Computed values

Calculations on Gd2Ru6Zn11 in R-3m with DFT-r2SCAN yield a net spin moment of 0.6 μB per atom.
Calculations on antiperovskite CTlY3 with DFT-r2SCAN yield a shear elastic modulus of 71 GPa and a Young's modulus of 165 GPa.
Calculations on CdS4SnSr2 in Pm with DFT-r2SCAN yield a computed minimum direct band gap of 1.70 eV.
Calculations on AuBr2IrTe in P2_1/m with r2SCAN+rVV10 yield a density of 8.07 g/cm³ and a cohesive energy per atom of 3.63 eV per atom.
Calculations on Cl6CrRu in P2/c with r2SCAN+U yield a density of 3.19 g/cm³ and an energy relative to competing phases of -2 meV per atom.
With DFT-r2SCAN, we obtain for Ga2Ni2Y in I4/mmm a net spin moment of 0.0 μB per atom.
With DFT-PBE, we obtain for Gd2Pt17 in P-6m2 a formation energy from the elements of -0.4 eV per atom.
Calculations on Ac2CuO4 in I4/mmm with DFT-r2SCAN yield a maximum local magnetic moment of 0.47 μB, a saturation magnetization of 0.00 T and an energetic preference for ferromagnetism over the lowest-lying alternative ordering of -37 meV per magnetic atom.
With DFT-PBE, we obtain for Cl3KV in P6_3/mmc a formation energy from the elements of -1.6 eV per atom. When Cl3KV (phase not stated) is measured, the formation enthalpy is -235.1 kcal/mol, or -2.039 eV/atom.
Calculations on Zr2Co2BiSb in P-4m2 with r2SCAN+rVV10 yield a formation energy from the elements of -0.6 eV per atom.
With r2SCAN+U, we obtain for FeKO2 in Immm a density of 3.17 g/cm³ and an energy relative to competing phases of 120 meV per atom.
Calculations on SiSmZn in P6_3/mmc with DFT-r2SCAN yield a density of 6.59 g/cm³, an energy relative to competing phases of -61 meV per atom and a D(EF) of 0.49 per eV per atom.
With r2SCAN+U, we obtain for Fe2OsO6 in P-31m a shear elastic modulus of 122.7 GPa and a Young's modulus of 313 GPa.
With DFT-HSE06, we obtain for CsAg2P in I41/amd a net spin moment of 0.0 μB per atom.
Calculations on Al3NaNi2O9 in P-3 with the learned potential PET-OMATPES, at its own relaxed structure and not DFT's yield a mean atomic volume of the MLFF-optimized structure of 9.19 A^3/atom, an E_f (MLIP energies, MLIP-relaxed geometries) of -2.174 eV per atom and an energy relative to competing phases from a machine-learning potential at its own optimized geometries of 71 meV per atom.
Calculations on Ca2Fe3O7 in C2/m with r2SCAN+U yield a mean atomic volume of 11 A^3/atom.
Calculations on AuClCs2F8 in Immm with DFT-r2SCAN yield a formation energy from the elements of -1.8 eV per atom.
Calculations on Ge4Ta3Yb2 in P2_1/c with DFT-r2SCAN yield a net spin moment of 0.0 μB per atom.
Calculations on I-Cu2Se4W with HSE06, on the structure from HSEsol yield an ion-clamped dielectric constant from the HSE06 hybrid functional of 6.24.
Calculations on tetragonal FeO4V2 with DFT-r2SCAN yield a density of 5.01 g/cm³, an energy relative to competing phases of 0 meV per atom and a D(EF) of 0.48 per eV per atom. Experiment gives FeO4V2 (spinel, Fd-3m) a density of 4.89 g/cm³ (X-ray density).
Calculations on SrBeSiO4 in P63 with DFT-r2SCAN yield a computed E_gap of 5.5 eV.
With DFT-r2SCAN, we obtain for FeCoRhZn in F-43m a shear elastic modulus of 85 GPa and a Young's modulus of 223 GPa.
With r2SCAN+rVV10, we obtain for Mn2F7 in P-1 a formation energy from the elements of -2.7 eV per atom.
Calculations on HfPtAl in P63/mmc with DFT-r2SCAN yield a mean atomic volume of 17 A^3/atom.